trigonal K4TeI2 (P-3m1); HSE06 hybrid DFT; calculated band gap: 3.3 eV
orthorhombic CsIrGe (Cmcm), (010) surface; r2SCAN meta-GGA; surface energy: 0.0 J/m2
4H-SiC, doped with 10^20.23 cm⁻³ Al, grown at 1800 °C with anion share 1 and 10^−1 bar of hydrogen; VASP (PBEsol) (remark: hydrogen from H2 or its compound with the anion, whichever gives it the lower chemical potential); log10 of the holes per cm³: 19.85; log10 of the compensating charge per cm³: 16.17; log10 of the solubility per cm³: 20.32; supersaturation: -0.106 eV
rock-salt strontium monoxide; DFT-LDA; density: 5.30 g/cm³; vs experiment: density = 5.1 g/cm³ (cubic, 298 K)
orthorhombic Tl2Cu2GeS4 (Pccm); HSE06+D3; volume: 20 Å³/atom
junction between lanthanum and the (110) face of GaP; DFT (PBEsol); log10 of the density of mid-gap states: 14.32 per eV and cm²; work of separation: 3.10 J/m²
Ta6AsSe3 (P21/m); r2SCAN meta-GGA; density: 12.53 g/cm³; cohesive energy: 6.29 eV/atom; states at Fermi level: 0.49 per eV per atom
tetragonal Zr2CuSb3 (P-4m2); r2SCAN+rVV10; energy of formation: -0.5 eV/atom
Al4Si2C5 (R-3m); r2SCAN meta-GGA; density: 3.07 g/cm³; energy above competing phases: 72 meV/atom; cohesive energy: 5.79 eV/atom
Mg6Zr2H (P3m1); r2SCAN meta-GGA (remark: the magnetic order is undecided); net moment: 0.0 μB/atom
0.7 µm of AlAs, doped to 1e15 cm⁻³; VASP (mBJ) (remark: an upper limit); log10 of the tunnelling current at breakdown: -20 A/cm²
cubic Cs2KRhF6 (Fm-3m); r2SCAN+rVV10; density: 4.78 g/cm³; energy above competing phases: -49 meV/atom; cohesive energy: 4.07 eV/atom; vs experiment: density = 4.59 g/cm³ (elpasolite, powder)